With r2SCAN+rVV10 with HSE06 band edges, we obtain for the α-CaF2(111)/cubic ZnS(111)A heterojunction, coincidence cell 2 a valence offset (film less substrate) of -4.58 eV and a conduction offset (film less substrate) of 1.51 eV.
Calculations on the cubic BaSe(100)/tetragonal SnO2(100) heterojunction, coincidence cell 2 with r2SCAN+rVV10 with HSE06 band edges yield a valence offset (film less substrate) of 2.10 eV and a conduction offset (film less substrate) of 1.92 eV.
Calculations on the tetragonal CdSnAs2(110)/cubic BaSnO3(110) heterojunction with r2SCAN+rVV10 with HSE06 band edges yield a valence offset (film less substrate) of 2.97 eV.
Calculations on the monoclinic XeF4(11-1)/rhombohedral SnSb2Te4(0001) heterojunction with r2SCAN+rVV10 with HSE06 band edges yield a valence offset (film less substrate) of -4.36 eV and a conduction offset (film less substrate) of 0.0664 eV.
Calculations on Pnma CuSbS2(001) on Fd-3m Si(100) with r2SCAN+rVV10 with HSE06 band edges yield a valence offset (film less substrate) of -0.0715 eV and a conduction offset (film less substrate) of 0.452 eV.
With r2SCAN+rVV10 with HSE06 band edges, we obtain for R-3m NaTlO2(10-14) on P42/mnm SnO2(110) a valence offset (film less substrate) of 0.837 eV and a conduction offset (film less substrate) of -0.189 eV.
With r2SCAN+rVV10 with HSE06 band edges, we obtain for the α-Li2O(111)/rhombohedral ZnSnF6(01-12) heterojunction a valence offset (film less substrate) of 5.41 eV and a conduction offset (film less substrate) of 5.76 eV.
Calculations on the orthorhombic ScAlO3(001)/t-HfO2(100) heterojunction with r2SCAN+rVV10 with HSE06 band edges yield a valence offset (film less substrate) of 0.371 eV and a conduction offset (film less substrate) of 0.602 eV.
With r2SCAN+rVV10 with HSE06 band edges, we obtain for the γ-Mg2GeO4(110)/tetragonal BaTiO3(110) heterojunction a valence offset (film less substrate) of -0.444 eV and a conduction offset (film less substrate) of 1.52 eV.
Calculations on the orthorhombic RuP2(101)/tetragonal SnF4(001) heterojunction with r2SCAN+rVV10 with HSE06 band edges yield a valence offset (film less substrate) of 4.97 eV and a conduction offset (film less substrate) of 0.471 eV.
With r2SCAN+rVV10 with HSE06 band edges, we obtain for the orthorhombic Sr3Sn2O7(100)/defect chalcopyrite ZnIn2Se4(001) heterojunction, coincidence cell 3 a valence offset (film less substrate) of -1.06 eV and a conduction offset (film less substrate) of 1.25 eV.
With r2SCAN+rVV10 with HSE06 band edges, we obtain for the cuprite Cu2O(110)/tetragonal CuInSe2(101) heterojunction, coincidence cell 2 a valence offset (film less substrate) of -0.0237 eV and a conduction offset (film less substrate) of 1.19 eV.